First-principles data

Compound & Space group & System & Method & Remark & Result \\
\hline
Hf$_5$Ti$_2$C$_7$ & C2/m, #12 & Si$_{C}$ (site 2 of 4), 1 in every 21 substituted & r2SCAN+SOC & - & DOS within ~0.4 eV of E$_F$ 0.152 states/eV per atom \\
Ta$_3$MoC$_4$ & Pm$\bar{3}$m, #221 & - & PBEsol & - & DOS within ~0.4 eV of E$_F$ 0.402 states/eV per atom \\
BaAuAl$_2$Ge & I4mm, #107 & Al$_{Au}^{0}$, calculated in a cell of 25 atoms & MVS & - & DOS within ~0.4 eV of E$_F$ 0.253 states/eV per atom \\
Sr$_2$Pt$_3$AuSi$_4$ & P$\bar{4}$m2, #115 & Ga$_{Au}$, 1 in every 4 substituted & vdW-DF-cx & - & DOS within ~0.4 eV of E$_F$ 0.405 states/eV per atom \\
Ta$_2$W$_2$SSe$_7$ & P3m1, #156 & Se$_{Ta}^{0}$ (site 2 of 2), calculated in a cell of 36 atoms & rVV10 & - & DOS within ~0.4 eV of E$_F$ 0.280 states/eV per atom \\
TiMoSeTe$_3$ & P3m1, #156 & v$_{Te}^{0}$ (site 2 of 6), calculated in a cell of 36 atoms & LAK & doubtful: the cell, or its vacuum, may be too small for this result & DOS within ~0.4 eV of E$_F$ 0.277 states/eV per atom \\
MnFe9CoPt & P4mm & neutral Fe vacancy (site 1 of 6), 24-atom cell & r²SCAN & - & DOS within ~0.4 eV of E$_F$ 0.674 states/eV per atom; spin polarization P close to the Fermi level -59.62 %; total magnetization of the cell 58.73 μB; largest local spin magnetic moment μ$_{spin}$ 3.371 μB \\
Ca$_2$IrB & R3m, #160 & v$_{Ir}^{0}$, calculated in a cell of 28 atoms & r²SCAN & - & DOS within ~0.4 eV of E$_F$ 0.573 states/eV per atom \\
ZrCu$_2$Ga & Fm$\bar{3}$m, #225 & Al$_{Ga}$, 1 in every 8 substituted & HSE06 & - & DOS within ~0.4 eV of E$_F$ 0.247 states/eV per atom \\
BaAu$_3$Ge & C2/m, #12 & As$_{Ge}$, 1 in every 6 substituted & r²SCAN & - & DOS within ~0.4 eV of E$_F$ 0.360 states/eV per atom \\
MgYPd$_4$Pb$_2$ & C2/m, #12 & - & PBEsol & - & DOS within ~0.4 eV of E$_F$ 0.427 states/eV per atom \\
Ni$_2$InO$_4$ & I4$_1$/amd, #141 & - & vdW-DF-C09 & - & DOS within ~0.4 eV of E$_F$ 0.444 states/eV per atom; spin polarization P close to the Fermi level 71.80 %; largest local spin magnetic moment μ$_{spin}$ 1.120 μB \\
ScCoCuSn & F$\bar{4}$3m, #216 & Co$_{Cu}^{0}$, calculated in a cell of 32 atoms & PBEsol & doubtful: the cells may differ in a second way, such as a distortion that only some of them made, so their differences needn't come from the stated change & DOS within ~0.4 eV of E$_F$ 0.697 states/eV per atom \\
Pt$_7$Al & Fm$\bar{3}$m, #225 & v$_{Pt}^{0}$ (next to 2 Al and 10 Pt), calculated in a cell of 32 atoms & vdW-DF-cx & - & DOS within ~0.4 eV of E$_F$ 0.983 states/eV per atom \\
TiNb$_3$S$_8$ & P$\bar{3}$m1, #164 & - & r2SCAN+rVV10 & - & DOS within ~0.4 eV of E$_F$ 0.494 states/eV per atom \\
FeCo$_2$S$_4$ & I4$_1$/amd, #141 & Fe$_{Co}^{0}$, calculated in a cell of 28 atoms & PBEsol & - & DOS within ~0.4 eV of E$_F$ 0.739 states/eV per atom \\